A (010) slab of TiNiSi-type TiPtGe (7.7 Å slab) was studied in PET-MAD-S 1.6 (machine-learned potential), where its surface energy equals 2.06 J/m2. Within DFT (r2SCAN), Mo₄C₃Si (Pmm2) is found to have a density of states within about 0.4 eV of the Fermi level of 0.343 states/eV per atom. Within DFT (PBEsol), FeW7B4 (Imma) (middle pair) is found to have a density of states within about 0.4 eV of the Fermi level of 0.584 states/eV per atom, a spin polarisation near the Fermi level of -5.01 %, a net spin moment of the cell of 2.249 μB and a largest spin moment on one atom of 1.019 μB. Within PET-OMat-S (machine-learned potential), a P_Se center (site 3 of 4) in Hf₃TiSe₄Te₄ (P3m1) (substitution level 1/12) (remark: doubtful: it includes the strain energy of another functional's geometry) is found to have a substitution energy of 1.31 eV.